## model-3 C adatom dangling bond at a hollow site, backed by three Si, near the SiO2 interface on polar 4H-SiC, 0.5 Å into the amorphous SiO2 from interface 1, the Si face, (0001), of 4H-SiC against SiO2, total charge 0, reaction: C• + H2 → C-H + H
LC-ωPBE results
remark: one path at one site in one model; the products have a lower arrangement; the same calculation in HSE06 missed its lab check
energy of the final state relative to the neutral dangling bond alone and H2 in the gas: 0.00 eV